Calculated properties

rhombohedral Na2ZnMnCl6 (sodium zinc manganese chloride) (No. 146), constrained to the Na2CdMnCl6 lattice | r2SCAN | net spin moment: 0.50 μB/atom
Mn2Ni3Au3 (Pmmm) | r2SCAN | polycrystalline shear wave velocity: 2.243 km s⁻¹ | Debye temperature ΘD from the average sound velocity: 310.6 K